Calculated properties

crystal & symmetry & case & theory & remark & result \\
\hline
(100)-oriented VZnGa$_2$ surface & #119 & 7.3 Å thick layer & DFT-PBEsol & doubtful: the cells may be in different spin or electronic states, so their differences needn't come from the stated change & DOS near E$_F$ (about ±0.2 eV) 0.807 states/eV per atom \\
ScNi$_2$Sb & #194 & - & DFT (LDA) & doubtful: the average over energy may be far from the value at the Fermi level itself, and can even change the other way & DOS near E$_F$ (about ±0.2 eV) 0.679 states/eV per atom \\
PdAsO4 & I41md & (110) surface, 6.9 Å film & HSEsol & - & DOS near E$_F$ (about ±0.2 eV) 0.323 states/eV per atom \\
(100)-oriented MnFeCoNi surface & #119 & 6.9 Å thick layer & HSEsol & - & DOS near E$_F$ (about ±0.2 eV) 0.269 states/eV per atom; DOS spin polarization near E$_F$ -23.78 %; largest on-site spin moment 4.137 μB \\
Mg$_4$ZnGa & - & (110) slab, ≈12 Å thick, Ga → Si substitution at the outermost Ga sites & hybrid DFT (HSE06) & doubtful & DOS near E$_F$ (about ±0.2 eV) 0.274 states/eV per atom \\
Au$_2$Cu$_8$Si & - & (100) slab, ≈13-Å-thick layer with the outermost Au substituted by Ag, indices in the ordered crystal's lattice basis & WC & doubtful & DOS near E$_F$ (about ±0.2 eV) 0.278 states/eV per atom \\
(010)-oriented YNiAl$_3$ surface & #62 & 4.0 Å thick layer & DFT-PBEsol & - & DOS near E$_F$ (about ±0.2 eV) 0.944 states/eV per atom \\
BaIrIn$_2$ & #63 & - & WC & - & DOS near E$_F$ (about ±0.2 eV) 0.527 states/eV per atom \\
CrB-type ScSi & Cmcm & (100) surface, 4.0 Å film & DFT-PBEsol & - & DOS near E$_F$ (about ±0.2 eV) 0.724 states/eV per atom \\
(101)-oriented CuGa$_2$Te$_4$ surface & #121 & 10.3 Å thick layer & hybrid DFT (HSE06) & - & DOS near E$_F$ (about ±0.2 eV) 0.514 states/eV per atom \\
Zr4N & Cmce & (110) surface, 11.1 Å film & DFT-PBEsol & - & DOS near E$_F$ (about ±0.2 eV) 0.972 states/eV per atom \\
(100)-oriented ScZr$_2$Ni$_2$ surface & #127 & 3.6 Å thick layer & hybrid DFT (HSE06) & - & DOS near E$_F$ (about ±0.2 eV) 0.791 states/eV per atom \\